First-principles data

1. Ag3FBr2 [P-3m1, trigonal]: GGA-PBE bulk modulus 45 GPa
2. HZO [I-4m2, tetragonal]: GGA-PBE (remark: doubtful: it includes the strain energy of another functional's geometry) formation energy from the elements -3.51 eV per atom